r²SCAN predicts that the scandium ruthenium germanide ScRu2Ge2 in I4/mmm, tetragonal has a unscreened plasma energy of free electrons of 4.27 eV, a least unscreened plasma energy over polarisations of 3.79 eV, a lowest plasmon of 17.95 eV, a sunlight absorbed by an opaque piece of 49 %, a daylight through a 10 nm film of 30 % and a width of hyperbolic range of 0.00 eV.

r²SCAN predicts that intermetallic CaPd8Al4 in I4/mmm, tetragonal has a unscreened plasma energy of free electrons of 4.52 eV, a least unscreened plasma energy over polarisations of 4.43 eV, a plasmonic quality −ε1/ε2 at 633 nm of 0.56, a sunlight absorbed by an opaque piece of 35 %, a daylight through a 10 nm film of 31 % and a width of hyperbolic range of 0.00 eV.